Calculated properties

Compound & Space group & Case & Method & Remark & Formation energy per atom [eV/atom] \\
\hline
Sn2SiGeN4 & Cm & - & PBEsol & - & -0.29 \\
SiCO4 & P1 & - & r²SCAN & - & -1.93 \\
RbBrF$_2$ & R$\bar{3}$m & - & LDA & doubtful: it includes the strain energy of another functional's geometry & -1.99 \\
ordered Hf$_{0.5}$Zr$_{1.5}$CrMn$_3$ & R3m & - & LDA & doubtful: it includes the strain energy of another functional's geometry & -0.19 \\
Cu$_4$PbSrO$_6$ & C2/m & - & r²SCAN & - & -1.18 \\
MnTiSr$_2$Se$_6$ & P$\bar{3}$m1 & - & TM & doubtful: it includes the strain energy of another functional's geometry & -1.28 \\
ordered MgSi$_{0.5}$Ge$_{0.5}$O$_3$ & C2/m & - & PBEsol & - & -2.38 \\
Cs2CdGeS4 & I-4 & - & PBEsol+D3(BJ) & doubtful: it includes the strain energy of another functional's geometry & -1.04 \\
Al$_5$Co$_2$RhRu$_2$ & Pm & - & HSE06 & doubtful: it includes the strain energy of another functional's geometry & -0.84 \\
ordered Sr$_2$AlGeAs$_{0.5}$P$_{0.5}$ & Pm & - & AM05 & doubtful: it includes the strain energy of another functional's geometry & -0.66 \\
Ni$_6$Sc$_2$Si & C2/m & - & PBEsol & - & -0.57 \\
Al$_2$Se$_2$S & P1 & - & vdW-DF-cx & doubtful: it includes the strain energy of another functional's geometry & -0.97 \\
Ca2BiSbO7 & Imma & - & PBEsol & - & -2.01 \\
PbCa$_2$I$_6$ & P$\bar{3}$1m & two-dimensional (2D) nanosheet, 1 layer thick & rVV10 & - & -1.57 \\
Ni$_2$Co$_2$Ir$_4$Al$_5$Sc$_3$ & Pm & - & PBEsol & - & -0.77 \\
Rb2NbI6 & Fm-3m & - & vdW-DF3-opt1 & - & -1.27 \\
AgNiPt$_2$ & R$\bar{3}$m & - & HSE06 & doubtful: it includes the strain energy of another functional's geometry & -0.24 \\
Ga$_4$Ag$_2$PdBa & R$\bar{3}$m & - & vdW-DF3-opt2 & doubtful: it includes the strain energy of another functional's geometry & -0.31 \\
AuCrTe2 & R-3m & - & r²SCAN & - & -0.27 \\
Ti3Nb2Al2C3 & R3m & - & LDA & doubtful: it includes the strain energy of another functional's geometry & -0.73 \\
MgCd2STeSe & C2/c & - & PBEsol & - & -0.62 \\
ZnCuHf$_4$ & P4/mcc & - & PET-OMat-S (machine-learned potential) & - & -0.10 \\
Cs2KRbIn4O4 & P1 & - & PBEsol & - & -1.12 \\
Al$_4$Mo & I4/m & - & PET-OMat-S (machine-learned potential) & - & -0.24 \\